Simulation summary

Q: What does PBEsol give for Ta2WMo in Fm-3m?
A: The magnetic moment per atom is 0.00 μB/atom.

Q: What does r2SCAN+rVV10 give for LiMgCl₃ in Imm2, orthorhombic?
A: The magnetic moment per atom is 0.00 μB/atom.